{"compound": "pre-reaction complex of the gas-phase ligand exchange CoCl2 + Si2H6 → CoHCl + SiH3SiH2Cl", "system": "quartet spin state", "method": "ωB97X-D3(BJ)", "Nα − Nβ on the first reactant fragment": 2.88}